Calculated properties

- orthorhombic BeCd4Se3Te2 in Imm2, #44: MACE-MPA-0 (machine-learned potential) formation energy -0.52 eV per atom
- tetragonal Mo2AlSb3 in P-4m2, #115: optB88-vdW formation energy 0.10 eV per atom
- Fe5Ir in Cmmm: GGA-PBEsol formation energy 0.00 eV per atom
- cubic YZrLi2 in Fm-3m, #225: WC formation energy 0.33 eV per atom